orthorhombic nickel monosilicide(001) slab (Pnma), slab thickness = 13.8 Å by r²SCAN → specific surface energy 2.0 J/m²